First-principles data

r2SCAN+rVV10 gives a freestanding AlN thin film with (10-10) orientation and 6 cation layers derived from the wurtzite structure (P63mc) ((2×1) surface cell of 31 Å², 1 H2O adsorbed per side) (remark: not checked against measurements) an energy with respect to bulk wurtzite (P63mc) and gas-phase H2O at 0 K of 93.3 meV per cation.

r2SCAN on r2SCAN+rVV10 geometries predicts that a freestanding GaN thin film with (11-20) orientation and 10 cation layers derived from the wurtzite structure (P63mc) (adsorbate density 1 H2O/29 Å² on each face) (remark: not checked against measurements) has an energy with respect to bulk wurtzite (P63mc) and gas-phase H2O at 0 K of 141.7 meV per cation.